First-principles data

[transition-state theory on r2SCAN+rVV10] Cu self-adatom at a close-packed step on Cu(100), Ge impurities filling alternate edge positions (remark: this method missed its lab check on barriers; the added element's arrangement is assumed; the prefactor is assumed, and may be tenfold off): step-down rate per path via exchange with a step-edge atom at 25 °C = 2.5e+07 s⁻¹, step-down rate per path via exchange with a step-edge atom at 100 °C = 2.7e+08 s⁻¹, step-down rate per path via exchange with a step-edge atom at 250 °C = 4.2e+09 s⁻¹, step-down rate per path via exchange with a step-edge atom at 400 °C = 1.9e+10 s⁻¹